compound & space group & functional & m_h* (harmonic average over directions) [mₑ] \\
\hline
monoclinic Ga₆Te₃SeS₂ & Cm & r2SCAN+rVV10+SOC & 0.375 \\